Simulation summary

With rev-vdW-DF2, we obtain for solid W(C9H12)(CO)3 (C9H12 has SMILES [CH2-]CCC[c-]1cccc1) (crystal of discrete molecules packed in P21/c, 4 f.u. in the primitive cell) (remark: this method missed its lab check on differences between like compounds; this functional's sublimation energies depend on the pseudopotentials) a static sublimation energy without vibrational contributions of 108.5 kJ mol⁻¹, a sublimation enthalpy at 298 K, estimated as the static lattice energy magnitude minus 2RT of 103.5 kJ mol⁻¹, a negative of the intermolecular contribution to the lattice energy (−U<sub>inter</sub>) of 110.9 kJ mol⁻¹ and a molecular relaxation energy (gas-phase minimum minus isolated molecule at its crystal geometry) of -2.5 kJ mol⁻¹. Calculations on the reaction [C2H5O]* + Hf(NMe2)4 → NMe2* + [C2H5O]Hf(NMe2)3 (Hf(NMe2)4 = tetrakis(dimethylamido)hafnium) at a full inhibitor layer of ethanol (bound by EtOH → C2H5O* + ½ H2; 5.4 per nm²), less one molecule per cell, on bare Co(0001) (1.47 nm² cell) with rev-vdW-DF2//r²SCAN+rVV10 (remark: not checked against measurements; an unconfirmed saddle; the reference layer relaxed to a lower form) yield an energy of the transition state with respect to the separated reactants of 1.18 eV and an activation barrier relative to the adsorbed state of 1.73 eV.